DFT results

Within r²SCAN, from the Fermi surface, trigonal TiTeS (space group P3m1) is found to have an average Drude plasma frequency of 1.73 eV.